Simulation summary

We ran TPSS on Ag4C4N4TeS3 (Pm) (remark: doubtful: it includes the strain energy of another functional's geometry) and found that its mixing enthalpy with respect to Pnnm AgCNS and Pnnm AgCNTe is 7.671 meV per atom.